| crystal | space group | system | functional | remark | result |
|---|---|---|---|---|---|
| Pd9Al2Bi | P4/mmm, #123 | Ag_Pd (site 1 of 4), 1/36 substitution | r²SCAN | - | density of states within about 0.4 eV of the Fermi level 0.521 states/eV per atom |
| InAl5N4P2 | Cm, #8 | neutral V_Al (site 5 of 5), 36-atom host supercell | HSE | - | density of states within about 0.4 eV of the Fermi level 0.097 states/eV per atom |
| ScHfZn2 | P4/mmm, #123 | neutral Zn_Hf, 32-atom host supercell | r2SCAN+SOC | - | density of states within about 0.4 eV of the Fermi level 0.653 states/eV per atom |
| Hf3Sn2Se5Te5 | P1 | - | HSEsol | - | density of states within about 0.4 eV of the Fermi level 0.111 states/eV per atom |
| CeNi2 | Fd-3m | - | LDA (VWN) | - | density of states within about 0.4 eV of the Fermi level 2.115 states/eV per atom |
| Ru5Ni2Pt | Cm, #8 | - | GGA-PBEsol | - | density of states within about 0.4 eV of the Fermi level 1.258 states/eV per atom; energy of mixing from Ru5Pt3 and Ru5Ni3 in the C2/m structure 3.887 meV/atom |
| HfZrPd2Ge2 | Cm | - | r2SCAN+SOC | - | density of states within about 0.4 eV of the Fermi level 0.247 states/eV per atom |
| Fe6PdPt | P4/mmm, #123 | - | GGA-PBEsol | - | density of states within about 0.4 eV of the Fermi level 1.190 states/eV per atom; spin polarisation near the Fermi level -38.21 %; largest spin moment on one atom 2.632 μB; orbital moment of the most magnetic element 0.071 μB; energy of mixing from Fe3Pt and Fe3Pd in the Pm-3m structure -1.037 meV/atom |
| NiCu3 | R-3m, #166 | Au_Cu (site 3 of 4), dopant: Au, 16.7% | r²SCAN | - | density of states within about 0.4 eV of the Fermi level 0.655 states/eV per atom |
| 1T-TaS2 | - | O_S, dopant: O, 25% | SCAN+rVV10 | - | density of states within about 0.4 eV of the Fermi level 0.549 states/eV per atom |
| Mg2YCu2Ge2 | R-3m, #166 | - | r²SCAN | - | density of states within about 0.4 eV of the Fermi level 0.201 states/eV per atom |
| Sr2CaAu | Cmcm, #63 | - | vdW-DF-cx | - | density of states within about 0.4 eV of the Fermi level 0.894 states/eV per atom |
| NbW6Mo | Cmmm, #65 | Ta_Nb, 1/4 substitution | r2SCAN+SOC | - | density of states within about 0.4 eV of the Fermi level 0.372 states/eV per atom |
| Co21Ga2B6 | Fm-3m, #225 | - | DFT-LDA | - | density of states within about 0.4 eV of the Fermi level 1.343 states/eV per atom; spin polarisation near the Fermi level -15.97 %; largest spin moment on one atom 0.876 μB |
| Ti2Ta2Ge3Si5 | C2, #5 | neutral V_Si (next to 1 Ge, 4 Si, 3 Ta and 2 Ti), 24-atom host supercell | r²SCAN | - | density of states within about 0.4 eV of the Fermi level 0.384 states/eV per atom |
| B2 IrAl | Pm-3m, #221 | - | HSE | doubtful | density of states within about 0.4 eV of the Fermi level 0.175 states/eV per atom |
| Ca2Zn3Al | P63/mmc, #194 | Au_Zn, 1/18 substitution | HSEsol | - | density of states within about 0.4 eV of the Fermi level 0.324 states/eV per atom |
| FeMnAl2 | P4/mmm, #123 | Pt_Fe, 1/8 substitution | GGA-PBEsol | - | density of states within about 0.4 eV of the Fermi level 0.824 states/eV per atom; spin polarisation near the Fermi level -37.14 %; net spin moment of the cell 17.8 μB; largest spin moment on one atom 2.244 μB |
| Sr4Mg4Ga3Sn | Pm, #6 | - | GGA-PBEsol | - | density of states within about 0.4 eV of the Fermi level 0.614 states/eV per atom; energy of mixing from SrMgSn and SrMgGa in the Pnma structure 5.101 meV/atom |
| michenerite (PdBiTe) | - | neutral H_i, 24-atom host supercell | HSE | - | density of states within about 0.4 eV of the Fermi level 0.349 states/eV per atom |
| Y3Al2 | P4/mbm | neutral Al-on-Y antisite (4-fold site), 30-atom cell | r²SCAN | - | density of states within about 0.4 eV of the Fermi level 0.909 states/eV per atom |
| InSbSe4 | P2/m | - | SCAN+rVV10 | - | density of states within about 0.4 eV of the Fermi level 0.442 states/eV per atom |
| Ti2CSi MAX phase | - | Sn_Si, 1/8 substitution | r²SCAN | - | density of states within about 0.4 eV of the Fermi level 0.372 states/eV per atom |
| TaSi2C3 | Cm, #8 | neutral Si_i, 36-atom host supercell | OFR2 | - | density of states within about 0.4 eV of the Fermi level 0.190 states/eV per atom |
| Y2Ir3Zn | R-3m | Mn substituting for Ir, 1 in 12 | optB88-vdW | - | density of states within about 0.4 eV of the Fermi level 0.709 states/eV per atom; spin polarisation near the Fermi level -5.29 %; net spin moment of the cell 3.223 μB; largest spin moment on one atom 3.002 μB |
| Mg2Ga | P31m, #157 | - | MS-PBEl | - | density of states within about 0.4 eV of the Fermi level 0.337 states/eV per atom |
| Ru11Rh3 | P3m1, #156 | Cu_Rh (site 2 of 3), dopant: Cu, 11.1% | GGA-PBEsol | doubtful: the differences between the cells may be largely numerical noise or rounding | density of states within about 0.4 eV of the Fermi level 0.932 states/eV per atom |
| NbAu2 | P6/mmm, #191 | Pd_Au, 1/18 substitution | HSE | - | density of states within about 0.4 eV of the Fermi level 0.245 states/eV per atom |
| Sc12InAl3 | P4/mmm, #123 | Tl_Al (site 2 of 2), 1/6 substitution | r2SCAN+SOC | - | density of states within about 0.4 eV of the Fermi level 1.333 states/eV per atom |
| SnSi5 | P3m1, #156 | - | LAK | - | density of states within about 0.4 eV of the Fermi level 0.059 states/eV per atom |
| CuSe | Cmcm | - | DFT-LDA | - | density of states within about 0.4 eV of the Fermi level 0.415 states/eV per atom |
| Zr6Al2P | P31m, #157 | - | HSE | - | density of states within about 0.4 eV of the Fermi level 0.679 states/eV per atom |